formula  case  theory  remark  result
Zn2SnO4 (P4122) with Cl on 1.56% of the O sites (7.7×10²⁰ cm⁻³)  periodic array of neutral dopants, site beside 3 Zn and 1 Sn, at the undoped r2SCAN lattice, no spin-orbit coupling  LAK on r2SCAN geometries  not checked against measurements  number of conduction electrons per impurity atom 1
MoS2 (2H polytype, P63/mmc) containing 7.7×10²⁰ Re atoms per cm³ on 4.17% of its Mo lattice sites  layered crystal in bulk form, neutral dopant superlattice, r2SCAN+rVV10 cell parameters of the undoped host, SOC excluded  LAK on r2SCAN+rVV10 geometries  not checked against measurements  number of conduction electrons per impurity atom 1
GaP (F-43m) with S on 6.25% of the P sites (1.5×10²¹ cm⁻³)  periodic array of neutral dopants, at the undoped r2SCAN lattice, no spin-orbit coupling  TASK on r2SCAN geometries  not checked against measurements  number of conduction electrons per impurity atom 1
cubic SrTiO3 (Pm-3m) with Nb on 6.25% of the Ti sites (1.0×10²¹ cm⁻³)  periodic array of neutral dopants, at the undoped r2SCAN lattice, no spin-orbit coupling  DFT (r2SCAN)  not checked against measurements; forms that distort the whole host were lower  number of conduction electrons per impurity atom 1
In2O3 (Ia-3) with Mo on 3.12% of the In sites (9.5×10²⁰ cm⁻³)  periodic array of neutral dopants, site beside 6 O, at the undoped r2SCAN lattice, site symmetry -3, no spin-orbit coupling  LAK on r2SCAN geometries  not checked against measurements; another form is close in energy, and other methods may prefer it; one dopant per cell can't show mixed charge states; dopant states pin the Fermi level, so the carrier count is an estimate  number of conduction electrons per impurity atom 0.12
Hf_Zn-doped Zn2SnO4 (P4122) at 6.25% site fraction, 1.5×10²¹ Hf/cm³  periodically repeated neutral dopants, site with 6 O neighbors and point symmetry 2, r2SCAN lattice constants of the pristine host, no SOC  DFT (r2SCAN)  not checked against measurements; another form is close in energy, and other methods may prefer it  number of conduction electrons per impurity atom 2
Zn2SnO4 (P4122) with W/(W+Sn) = 6.25% (7.7×10²⁰ cm⁻³)  periodic neutral impurities, r2SCAN lattice of the undoped host, spin-orbit coupling neglected  LAK on r2SCAN geometries  not checked against measurements; one dopant per cell can't show mixed charge states; dopant states pin the Fermi level, so the carrier count is an estimate  number of conduction electrons per impurity atom 0.79
MgZnO2 (Pmc21) with Sb on 6.25% of the Mg sites (1.3×10²¹ cm⁻³)  ordered alloy, periodic array of neutral dopants, at the undoped r2SCAN lattice, site symmetry m, no spin-orbit coupling  DFT (r2SCAN)  not checked against measurements; another form is close in energy, and other methods may prefer it; one dopant per cell can't show mixed charge states  number of conduction electrons per impurity atom 1
F-43m phase of BAs with Te-for-As substitution at 3.12% of the As positions (doping level 1.1×10²¹ cm⁻³)  periodic neutral impurities, r2SCAN lattice of the undoped host, spin-orbit coupling neglected  HSE06 on r2SCAN geometries  not checked against measurements  number of conduction electrons per impurity atom 1; calculated bandgap of the undoped material 1.820 eV
anatase TiO2 (I41/amd) with Cl on 3.12% of the O sites (1.8×10²¹ cm⁻³)  periodic array of neutral dopants, at the undoped r2SCAN lattice, site symmetry m, no spin-orbit coupling  TASK on r2SCAN geometries  not checked against measurements  number of conduction electrons per impurity atom 1
wurtzite-phase CdSe (P6_3mc) with an Br concentration of 4.9×10²⁰ cm⁻³ (2.78% of the Se sites)  ordered neutral dopants, r2SCAN+rVV10 lattice parameters of the pristine host, spin-orbit coupling neglected  LAK on r2SCAN geometries  not checked against measurements  number of conduction electrons per impurity atom 1
In2O3 (Ia-3) with Se on 3.12% of the In sites (9.5×10²⁰ cm⁻³)  periodic array of neutral dopants, site beside 6 O, at the undoped r2SCAN lattice, site symmetry 1, no spin-orbit coupling  HSE06 on r2SCAN geometries  not checked against measurements; another form is close in energy, and other methods may prefer it; one dopant per cell can't show mixed charge states  number of conduction electrons per impurity atom 1
c-SrTiO3:Ce (Pm-3m) with Ce_Sr on 6.25% of Sr sites, 1.0×10²¹ cm⁻³  periodic neutral impurities, r2SCAN lattice of the undoped host, spin-orbit coupling neglected  TASK on r2SCAN geometries  not checked against measurements; forms that distort the whole host were lower; one dopant per cell can't show mixed charge states  number of conduction electrons per impurity atom 1
P6_3mc GaN with a substitutional Zr_Ga concentration of 6.1×10²⁰ cm⁻³ (1.39% of Ga sites)  periodic neutral impurities, r2SCAN lattice of the undoped host, spin-orbit coupling neglected  DFT (r2SCAN)  not checked against measurements  number of conduction electrons per impurity atom 1
bulk BAs (F-43m) in which 1.56% of the arsenic sites are occupied by selenium (impurity density 5.7×10²⁰ cm⁻³)  periodic neutral impurities, r2SCAN lattice of the undoped host, spin-orbit coupling neglected  TASK on r2SCAN geometries  not checked against measurements  number of conduction electrons per impurity atom 1
cubic SrTiO3 (Pm-3m) doped with Cl on 1.23% of the O sites (6.2×10²⁰ cm⁻³)  periodic neutral impurities, r2SCAN lattice of the undoped host, spin-orbit coupling neglected  TASK on r2SCAN geometries  not checked against measurements; forms that distort the whole host were lower  number of conduction electrons per impurity atom 1
InGaZnO4 (R3m) with Y on 11.1% of the Zn sites (1.4×10²¹ cm⁻³)  crystal with Ga and Zn in separate layers, periodic array of neutral dopants, at the undoped r2SCAN lattice, no spin-orbit coupling  TASK on r2SCAN geometries  not checked against measurements  number of conduction electrons per impurity atom 1